First-principles data

- K2UTiSe4 in P2/m: r2SCAN+rVV10 saturation magnetic polarisation J_s 0.22 T
- CoCs2F12Ni3 in C2/m: r2SCAN+U saturation magnetic polarisation J_s 0.044 T, P(E_F) 100 %